1. α-cristobalite SiO2(101) slab bearing 4.9 single silanols (≡Si-OH) per square nanometer of surface, band of the wag of CH2 bonded to C and N (the higher in wavenumber of 2 such; one mode per cell) at the reacting site after the step O-H* + SiMe3(NEt2) → O-SiMe2(NEt2)* + CH4, 1.6 nm² supercell: rev-vdW-DF2 (remark: not checked against measurements; the product may have lower forms) absolute IR intensity A per cell (E-field perpendicular to the surface) 0.5 km/mol